Formula & Symmetry & System & Method & Remark & Result \\
\hline
monoclinic (P21/c) HfO2 with uncompensated vacancies on 1.56% of the O sites & - & clamped to the polar phase's (111) plane at -2% biaxial strain, in its own lowest orientation, Hf32O63 cell & r2SCAN+rVV10 & the monoclinic phase is strongly distorted & mean Hf charge state from Bader partitioning, positive for electron loss 2.69 e; mean O charge state from Bader partitioning, positive for electron loss -1.36 e \\
tetragonal (P4mm) PbTiO$_3$(001) sandwiched between short-circuited Pt(001) electrodes & - & 17 cation planes thick, ending in TiO2, fcc Pt strained to fit the film, abrupt single-domain model, with Hf in place of all the outermost cations at its top interface, polarized away from the top interface, planes counted from the interface that the polarization points away from & r2SCAN+rVV10 & not checked against measurements & DOS(E$_F$) of cation plane 13 0.00073 per eV per cation; DOS(E$_F$) of cation plane 14 0.00070 per eV per cation; DOS(E$_F$) of cation plane 15 0.022 per eV per cation; DOS(E$_F$) of cation plane 16 0.042 per eV per cation; DOS(E$_F$) of cation plane 17 0.29 per eV per cation \\
an SnS-type monolayer of GeSe & - & at +4% biaxial strain, relaxed from a polar start & PBEsol & not checked against measurements & E$_{VBM}$ − E$_{vac}$ (top side) -4.915 eV; conduction band minimum relative to the top vacuum level -3.714 eV \\
intermediate structure in the gas-phase conversion of RhCl(PF3)2 and H2 into RhH2Cl(PF3)2 by oxidative addition & - & singlet, both breaking and forming bonds present & r2SCAN-D4//ωB97X-D3(BJ) & not checked against measurements & relative enthalpy at 298 K (vs. separated reactants) -41.7 kJ mol⁻¹ \\
HfSiO$_4$ with an amorphous structure & - & one H2O molecule & r2SCAN on r2SCAN+rVV10 geometries & not checked against measurements; a learned potential made the glass; for the intact gas, which may also react with the glass & E(host + gas) − E(host) − E(free gas) at the most stable site (median of 5 cells) -1.15 eV \\
silicon & - & O on a lattice site, charge state 0, off-center O resembling a vacancy-interstitial pair, defect density 1e20 cm⁻³ & PBEsol (partly with r2SCAN force constants) + T-matrix and Boltzmann transport & the same calculation in r2SCAN missed its lab check; from a small supercell, whose images affect the defect strongly & mean inverse phonon lifetime at 1 THz from defect-induced force-constant changes alone 1.6 ns⁻¹; mean inverse phonon lifetime at 1.5 THz from defect-induced force-constant changes alone 35 ns⁻¹; mean inverse phonon lifetime at 2 THz from defect-induced force-constant changes alone 210 ns⁻¹; mean inverse phonon lifetime at 3 THz from defect-induced force-constant changes alone 130 ns⁻¹; mean inverse phonon lifetime at 4 THz from defect-induced force-constant changes alone 120 ns⁻¹; mean inverse phonon lifetime at 6 THz from defect-induced force-constant changes alone 120 ns⁻¹ \\
α-quartz silicon dioxide & P3$_2$21, #154 & Hg replacing Si, total magnetization (μB): 0 for q = 0, 1 for q = -1, metastable minimum for q = 0 & HISS & a lower electronic state was found; such values missed their lab check & Franck–Condon shift d$_{FC}$ in charge state 0, from the geometry of charge state -1 1.34 eV; Franck–Condon shift d$_{FC}$ in charge state -1, from the geometry of charge state 0 1.62 eV \\
clean m-ZrO$_2$($\bar{1}$11) & - & N atom (in C2H6N; bonded to 2 C, and to Zr of the surface) of reacted Zr(NMe2)4 (split into C6H18N3Zr (on O and Zr) and C2H6N (on Zr)), areal coverage of 0.75 per square nanometer & PBEsol ΔSCF on r2SCAN+rVV10 geometries & not checked against measurements; other products may be lower & ΔBE(N 1s) relative to N bound to 2 C and Zr in Zr(NMe2)4(g) -0.62 eV \\
second transition state in the aqueous cleavage of the Si-N bond of Si(NH2)2(OH)-NHSiH3 (a cluster model of silicon nitride) by HO2⁻ (keeping its O-O bond) & - & 3 further explicit waters, etchant at 1 mol/L, associative path; at this point: H transfer & ωB97M-V/SMD//B3LYP-D4 & - & Si-N Wiberg bond order (bond to the leaving group) 0.48; IAO net charge q(Si) of the central atom 1.73 e; IAO charge on the leaving N -1.05 e \\
exchange reaction YCl$_3$(g) + Al(CH$_3$)$_3$(g) → Y(CH$_3$)Cl$_2$(g) + Al(CH$_3$)$_2$Cl(g) & - & - & PBE0-D3(BJ)//ωB97X-D3(BJ) & not checked against measurements & enthalpy of reaction at 298 K 63.7 kJ mol⁻¹ \\
non-crystalline In-Ga oxide of metal composition In:Ga = 3:1 & - & In atom (with a share of the trapped electrons; neighbours O at 2.10, 2.13, 2.21 and 2.21 Å; nearest metal In at 3.11 Å; 4.67 Å from the defect) at interstitial H (charge -1; as a hydroxyl; nearest metals In at 2.5 Å, In at 2.5 Å, In at 2.8 Å, In at 3.0 Å and In at 3.1 Å) & r2SCAN & such values missed their lab check, which had only other elements; a learned potential made the glass; it may ionize in a larger cell; metals trap two of the electrons, and in HSE06 such forms are almost never as stable as charge +1; includes a lasting rearrangement of the glass & ¹¹⁵In NMR quadrupolar coupling parameter C_Q 196 MHz; quadrupole asymmetry parameter η 0.53 \\
splitting of a free IrHF$_2$ molecule into neutral IrHF and F fragments & - & - & B2GP-PLYP-D3(BJ)//ωB97X-D3(BJ) & not checked against measurements; a ground state's spin is unsure & bond cleavage energy at 0 K 4.72 eV \\
gaseous ZrCp(OH) & - & name: (cyclopentadienyl)(hydroxo)zirconium & binary-encounter-Bethe (BEB) theory on Hartree-Fock orbitals with an ωB97M-V threshold & not checked against measurements; Hartree-Fock's electronic state may differ from DFT's & total ionisation cross section σ$_{ion}$ for 50 eV electrons 17.3 Å²; total ionisation cross section σ$_{ion}$ for 70 eV electrons 18.0 Å²; total ionisation cross section σ$_{ion}$ for 100 eV electrons 17.4 Å²; total ionisation cross section σ$_{ion}$ for 200 eV electrons 13.7 Å²; total ionisation cross section σ$_{ion}$ for 500 eV electrons 8.05 Å²; total ionisation cross section σ$_{ion}$ for 1000 eV electrons 4.88 Å² \\
ZnO (hexagonal, P63mc) with 6.25% H occupancy on the O site (2.6×10²¹ cm⁻³) & - & without spin-orbit coupling, r2SCAN cell size and shape kept as before doping, periodically spaced neutral dopants, local point group 3m & TASK on r2SCAN geometries & not checked against measurements; another form is close in energy, and other methods may prefer it & ΔE$_V$ on doping (host-core aligned) -0.044 eV; remaining spectral weight at the top of the valence band 78 %; H character at the top of the valence band 0.0 %; doping-induced conduction band edge shift (aligned at the host cores) 0.272 eV; band-unfolding weight of the CBM state 92 %; CBM weight on H 4.1 % \\
amorphous InGaZnO$_4$ quenched at 270 K/ps & - & In atom (neighbours O at 2.10, 2.17, 2.20, 2.23, 2.24 and 2.32 Å; nearest metal Zn at 2.96 Å; 2.81 Å from the defect) at interstitial H (charge +1; as a hydroxyl; nearest metals Zn at 2.4 Å, Zn at 2.5 Å, Ga at 2.6 Å, In at 2.8 Å and Zn at 2.8 Å) & HSE06 on r2SCAN geometries & such values missed their lab check, which had only other elements; a learned potential made the glass; includes a lasting rearrangement of the glass; the sign means little, as η is near 1 & ¹¹⁵In NMR quadrupolar coupling parameter C_Q -238 MHz; quadrupole asymmetry parameter η 0.91 \\
TS2 (aqueous Si–O cleavage by H$_2$PO$_4$⁻, Si(OH)$_2$F-OSi(OH)$_3$ cluster model of SiO$_2$) & - & 3 further explicit waters, etchant at 1 mol/L, associative path; at this point: Si-O breaks and H transfer & ωB97M-V/SMD//B3LYP-D4 & - & Si-O Wiberg bond order (bond to the leaving group) 0.39; IAO net charge q(Si) of the central atom 1.92 e; IAO charge on the leaving O -0.91 e \\